Computed values

Within r²SCAN+rVV10, SnGe2S6 (#15) is found to have a n(S 3p) per atom summed over filled states of 4.5 and a normalized first moment of the occupied S 3p projected density of states about the VBM of -2.18 eV.

C9H11BBrF4FeO2Sb (#2) was studied in r²SCAN+rVV10, where its n(Fe 3d) per atom summed over filled states equals 6.8, its normalized first moment of the occupied Fe 3d projected density of states about the VBM equals -1.09 eV, its n(Sb 5s) per atom summed over filled states equals 1.4, its normalized first moment of the occupied Sb 5s projected density of states about the VBM equals -8.37 eV, its n(Sb 5p) per atom summed over filled states equals 2.3 and its normalized first moment of the occupied Sb 5p projected density of states about the VBM equals -2.53 eV.

Within r²SCAN+rVV10, BiCa (#12) is found to have a n(Bi 6s) per atom summed over filled states of 1.9, a DOS-weighted average of E − EF over occupied Bi 6s states of -10.68 eV, a n(Bi 6p) per atom summed over filled states of 4.3 and a DOS-weighted average of E − EF over occupied Bi 6p states of -2.13 eV.

Within r2SCAN, Sc8C3NS3 (#166) is found to have a n(Sc 3d) per atom summed over filled states of 1.7, a DOS-weighted average of E − EF over occupied Sc 3d states of -2.90 eV, a n(C 2p) per atom summed over filled states of 3.5, a DOS-weighted average of E − EF over occupied C 2p states of -2.32 eV, a n(N 2p) per atom summed over filled states of 4.3 and a DOS-weighted average of E − EF over occupied N 2p states of -3.81 eV.

Within r2SCAN, MoW2Ta (#47) is found to have a n(Ta 5d) per atom summed over filled states of 4.0, a DOS-weighted average of E − EF over occupied Ta 5d states of -2.48 eV, a n(W 5d) per atom summed over filled states of 4.9, a DOS-weighted average of E − EF over occupied W 5d states of -2.63 eV, a n(Mo 4d) per atom summed over filled states of 5.3 and a DOS-weighted average of E − EF over occupied Mo 4d states of -2.50 eV.

Yb2PdGe6 (Amm2) was studied in r2SCAN, where its n(Yb 5d) per atom summed over filled states equals 1.9, its DOS-weighted average of E − EF over occupied Yb 5d states equals -3.83 eV, its n(Yb 4f) per atom summed over filled states equals 13.7, its DOS-weighted average of E − EF over occupied Yb 4f states equals -0.34 eV, its n(Pd 4d) per atom summed over filled states equals 9.2 and its DOS-weighted average of E − EF over occupied Pd 4d states equals -4.06 eV.

La4Ir2Au5 (P2/m) was studied in r2SCAN, where its n(Au 5d) per atom summed over filled states equals 9.6 and its DOS-weighted average of E − EF over occupied Au 5d states equals -4.75 eV.

Within r2SCAN, AlZnAuNb (#47) is found to have a n(Nb 4d) per atom summed over filled states of 4.8, a DOS-weighted average of E − EF over occupied Nb 4d states of -2.02 eV, a n(Au 5d) per atom summed over filled states of 9.6, a DOS-weighted average of E − EF over occupied Au 5d states of -5.25 eV, a n(Zn 3d) per atom summed over filled states of 9.9 and a DOS-weighted average of E − EF over occupied Zn 3d states of -7.37 eV.

AuNiBa2N (#123) was studied in r2SCAN, where its n(N 2p) per atom summed over filled states equals 4.5 and its DOS-weighted average of E − EF over occupied N 2p states equals -3.81 eV.

Within r2SCAN, Ti2Zr (#63) is found to have a n(Zr 4d) per atom summed over filled states of 3.3, a DOS-weighted average of E − EF over occupied Zr 4d states of -1.59 eV, a n(Ti 3d) per atom summed over filled states of 2.9 and a DOS-weighted average of E − EF over occupied Ti 3d states of -1.27 eV.

Within r²SCAN+U, Ti2MnNiLi2O8 (#12) is found to have a n(O 2p) per atom summed over filled states of 5.0 and a normalized first moment of the occupied O 2p projected density of states about the VBM of -3.21 eV.

TiCr2ZnO6 (#146) was studied in r²SCAN+U, where its n(Zn 3d) per atom summed over filled states equals 9.9, its normalized first moment of the occupied Zn 3d projected density of states about the VBM equals -5.08 eV, its n(Cr 3d) per atom summed over filled states equals 4.1, its normalized first moment of the occupied Cr 3d projected density of states about the VBM equals -2.32 eV, its n(Ti 3d) per atom summed over filled states equals 1.9 and its normalized first moment of the occupied Ti 3d projected density of states about the VBM equals -4.08 eV.

Pa2TeO8 (C2/m) was studied in r2SCAN, where its n(Pa 6d) per atom summed over filled states equals 1.5, its normalized first moment of the occupied Pa 6d projected density of states about the VBM equals -3.35 eV, its n(Pa 5f) per atom summed over filled states equals 1.4, its normalized first moment of the occupied Pa 5f projected density of states about the VBM equals -1.97 eV, its n(Te 5s) per atom summed over filled states equals 0.7 and its normalized first moment of the occupied Te 5s projected density of states about the VBM equals -9.51 eV.

GaRbTe2 (#140) was studied in r²SCAN+rVV10, where its n(Rb 4p) per atom summed over filled states equals 6.0, its normalized first moment of the occupied Rb 4p projected density of states about the VBM equals -11.09 eV, its n(Ga 4s) per atom summed over filled states equals 1.1, its normalized first moment of the occupied Ga 4s projected density of states about the VBM equals -6.30 eV, its n(Ga 4p) per atom summed over filled states equals 1.9 and its n(Te 5s) per atom summed over filled states equals 1.7.

Within r2SCAN, Ir4RuNi (#47) is found to have a n(Ni 3d) per atom summed over filled states of 8.8, a DOS-weighted average of E − EF over occupied Ni 3d states of -2.02 eV, a n(Ru 4d) per atom summed over filled states of 7.2, a DOS-weighted average of E − EF over occupied Ru 4d states of -3.26 eV, a n(Ir 5d) per atom summed over filled states of 7.8 and a DOS-weighted average of E − EF over occupied Ir 5d states of -3.97 eV.

Within r²SCAN+U, Fe3P4O14 (#14) is found to have a n(Fe 3d) per atom summed over filled states of 5.8, a normalized first moment of the occupied Fe 3d projected density of states about the VBM of -5.97 eV, a n(P 3p) per atom summed over filled states of 1.1, a normalized first moment of the occupied P 3p projected density of states about the VBM of -7.01 eV, a n(O 2p) per atom summed over filled states of 5.1 and a normalized first moment of the occupied O 2p projected density of states about the VBM of -4.60 eV.